First-principles data

glassy InGaZnO4, O atom (bonded to 2 In and 2 Zn; 3.02 Å from the defect) at interstitial H (charge -1; as H on metal; nearest metals Zn at 1.6 Å, Ga at 1.8 Å, Ga at 2.7 Å, In at 3.1 Å and Ga at 3.3 Å) by DFT-r2SCAN (remark: such values missed their lab check; a learned potential made the glass; usually not the lowest form at this charge; the sign means little, as η is near 1) -> ¹⁷O C_Q -1.22 MHz, η_Q 0.91